Computed values

At the LDA (VWN) level, BaCa2NP [P4/mmm] (on the lattice of SrCa2NP) shows a density of states within about 0.2 eV of the Fermi level of 0.152 states/eV per atom. According to DFT-r2SCAN, Al7NP6 [I-4m2] has a volume of 18.6 Å³/atom. According to HSE06+BSE, C8H2F4S4 [C2/m] (at 4.5 GPa) has a binding energy of the lowest direct exciton of 1.819 eV. At the DFT-r2SCAN level, BiTiO3 [R-3c] shows a formation energy of -2.21 eV/atom. According to DFT-r2SCAN, Al4TaC5 (aluminum tantalum carbide) [I4/m] has a formation energy of 0.15 eV/atom. At the DFT-HSE06 level, Zn2AlNS2 [Cmc2_1] shows a formation energy of -0.96 eV/atom. At the MACE-MPA-0 (machine-learned potential) level, KLa2NbO6 [R3] shows a lowest optical phonon at the zone centre (negative if imaginary) of 82.50 cm⁻¹. At the DFT-PBEsol level, BaAlAsPO8 [P3m1] shows a density of states within about 0.4 eV of the Fermi level of 0.531 states/eV per atom. According to MACE-MPA-0 (machine-learned potential), TiMoTaC3 (titanium molybdenum tantalum carbide) [P3m1] (-3% uniaxial strain along [0001]) has a volume of 10.5 Å³/atom. According to vdW-DF-C09, RbNa2Tl3I6 (rubidium sodium thallium iodide) [C2/m] has a hole mass (harmonic mean over directions) of 0.813 m_e. At the optB88-vdW level, intermetallic YPd [Cmcm] shows a density of states within about 0.2 eV of the Fermi level of 0.680 states/eV per atom and a mean Fermi velocity of 4.815 10⁵ m/s. According to DFT-HSE06, α′-gallium sesquisulfide [Cc] (+3.38% shear strain between [001] and [010]) has an electron effective mass of 0.28 m_e. At the DFT-r2SCAN level, HfSi3O8 [C2/m] shows a volume of 8.9 Å³/atom. At the DFT-PBEsol level, TiWCo9Cu [R3m] shows a volume of 11.1 Å³/atom. At the DFT-PBEsol level, intermetallic Co4Fe5Ni [P2/m] shows a formation energy of 0.00 eV/atom. According to DFT-r2SCAN, Mg3Zn3S5Se [P1] (+2.4% uniaxial strain along [100], other dimensions held) has an electron effective mass of 0.22 m_e. According to DFT-r2SCAN, intermetallic YCrRh6 [P4/mmm] (on the lattice of YCrPt6) (remark: doubtful) has an orbital moment of the most magnetic element of 0.003 μB. At the DFT-r2SCAN level, intermetallic NbMnNi2 [I4/mmm] shows an elastic constant C12 of 144.7 GPa, an elastic constant C13 of 141.4 GPa, an elastic constant C33 of 309.4 GPa, an elastic constant C44 of 112.1 GPa, a largest spin moment on one atom of 3.046 μB and a Poisson's ratio (Hill average) of 0.311. At the DFT-r2SCAN level, intermetallic HfCo2Al [P4/mmm] shows a magnetic moment of 0.27 μB/atom. When HfCo2Al (Heusler) is measured, the saturation moment per atom is 0.205 μB. At the DFT-PBEsol level, Sn2As3O10 [Cm] (on the lattice of Sn2P3O10) shows a density of states within about 0.4 eV of the Fermi level of 0.171 states/eV per atom. At the DFT-r2SCAN level, In5P2As2Sb [C2] shows a hole mass (harmonic mean over directions) of 0.074 m_e, a shear modulus (Hill average) of 29.58 GPa, a Young's modulus (Hill average) of 75.89 GPa, a Poisson's ratio (Hill average) of 0.283 and a Vickers hardness (empirical estimate) of 4.467 GPa. According to DFT-r2SCAN, AlB2-type tantalum diboride [P6/mmm] (-0.5% uniaxial strain along [0001]) has a density of states within about 0.2 eV of the Fermi level of 0.318 states/eV per atom, a mean Fermi velocity of 9.158 10⁵ m/s, an energy relative to the unstrained cell of 0.274 meV/atom and a uniaxial stress, positive in tension of -1.682 GPa. At the r2SCAN+rVV10 level, GaBN2 [Pmma] shows a density of 3.873 g/cm³, a mean distance to the nearest neighbour of 1.543 Å, a lattice constant a of 6.652 Å, a lattice constant b of 2.765 Å, a lattice constant c of 5.061 Å and a mean distance from the Ga site to its 3 nearest neighbours of 1.801 Å. According to DFT-r2SCAN, intermetallic La2Zn2Cu [C2/m] has a volume of 23.2 Å³/atom.